HfZrRh2 in Cmcm was studied in r2SCAN meta-GGA, where its Hf 5d contribution to N(E_F) in states per eV per Hf atom equals 0.27, its Zr 4d contribution to N(E_F) in states per eV per Zr atom equals 0.36 and its Rh 4d contribution to N(E_F) in states per eV per Rh atom equals 0.22. Within r2SCAN meta-GGA, tetragonal GdAg2 in #139 is found to have a slope of ln(magnetic moment) vs. ln(volume) of 0.04 and a bulk modulus −V(∂P/∂V) of 77.9 GPa.